DFT results

With optB86b-vdW on r2SCAN geometries, we obtain for Ru migration by the interstitial mechanism in Zr (P63/mmc) (remark: the same calculation in r2SCAN missed its lab check) a highest transition-state energy, with the substitutional dopant as the zero of energy of 0.95 eV.
With DFT (r2SCAN), we obtain for Cu_i migration in Hf (P6_3/mmc) (remark: this method missed its lab check; a lower path may be missing) a highest transition-state energy, with the substitutional dopant as the zero of energy of 1.94 eV.
Calculations on Cu_i migration in Ta (P4_2/mnm) with RPBE on r2SCAN geometries (remark: the same calculation in r2SCAN missed its lab check) yield a highest transition-state energy, with the substitutional dopant as the zero of energy of 3.01 eV.